First-principles data

With DFT (PBEsol), we obtain for MgPbPAs (space group I2₁2₁2₁) an energy of formation of -0.09 eV/atom.
Calculations on HgBiAs (space group R3m) with DFT (PBEsol) yield a bulk modulus of 25 GPa.
With AM05, we obtain for Sr₂CaSnTe₄ (space group P2/m) a volume of 34.3 Å³/atom.
With rMS-RPBEl, we obtain for Zr₂Bi (space group I4/mmm) a density of states within about 0.2 eV of the Fermi level of 0.766 states/eV per atom.